Zr₂Sn₃S₇Se₃ in No. 8, sheet, 1 layer
functional: r²SCAN+D3(BJ)
E_f: -1.0 eV/atom

Y₃Pd₂Zn in No. 164, (101̄0)-oriented surface, 4.3 Å film
functional: AM05
electron work function: 2.1 eV

BaBi2F12 in P-1
functional: r²SCAN+D4
E_f: -2.5 eV/atom

RhPd₁₄Ag in No. 38, neutral Ag(Pd) (site 3 of 7), 48-atom cell
functional: PBEsol
electronic density of states near the Fermi level (within about 0.4 eV): 1.615 states/eV per atom
spin polarisation near the Fermi level: -2.88 %
net spin magnetic moment per cell: 3.305 μB
max. atomic spin moment m_s: 0.245 μB